First-principles data

DFT-PBEsol run on CsGaH4 [Pnma] finished: atomic volume = 18.1 Å³ per atom
DFT-PBEsol run on HfPd [Cmcm, No. 63], Ag substituting for Pd (AgPd), 1 out of 12 finished: substitution energy E_sub = 1.57 eV